Mo(110)/SiC(110) (zinc blende structure) interface
functional: r2SCAN+rVV10
spacing: 1.95 Å

Cmcm Hf3AlN(021) on I-42d AgAlS2(101)
functional: r2SCAN+rVV10
shortest distance across: 2.50 Å
interface dipole: 0.04 eV

hexagonal LiPd(10-10) on top of rock-salt NbN(100)
functional: r2SCAN+rVV10
work of separation: 2.08 J/m²
shortest distance across: 2.10 Å
contact potential: 1.45 eV

Al2O3–crystalline Pt3Ni interface, interfacial oxygen 2 nm⁻²
functional: r²SCAN
remark: a learned potential made the glass
work function of the parted electrode: 5.926 eV
unrelaxed work of separation: 1.535 J/m²

hexagonal BeO(10-10)/loellingite FeAs2(010) junction
functional: r2SCAN+rVV10 with HSE06 band edges
valence offset (film less substrate): -2.64 eV
conduction offset (film less substrate): 5.63 eV

orthorhombic CuSe2(101) on top of tetragonal FePt(001)
functional: r2SCAN+rVV10
work of separation: 2.92 J/m²
shortest distance across: 2.37 Å
contact potential: 0.60 eV

cubic ZrN(100) on top of bixbyite Lu2O3(100)
functional: r2SCAN+rVV10
shortest distance across: 2.06 Å
interface dipole: 0.59 eV

rhombohedral Bi2Te3(0001) on top of orthorhombic perovskite BaTiO3(010)
functional: r2SCAN+rVV10
work of separation: 0.33 J/m²
shortest distance across: 3.21 Å
interface dipole: 0.19 eV